With LAK ΔSCF on r²SCAN geometries, we obtain for a metal with a share of the trapped electrons at an O vacancy holding one H (charge -1; with two electrons trapped on metals) in amorphous mixed oxide of indium, gallium and zinc in the atomic proportions 5:1:6 (remark: not checked against measurements; a learned potential made the glass; most sites may ionize in a larger cell; some sites aren't minima in HSE06; some sites include a lasting rearrangement of the glass; most sites are probably less stable than at charge +1) an In 3d XPS BE shift variability between sites where the probed atom is In (1 SD, n = 29) of 0.28 eV.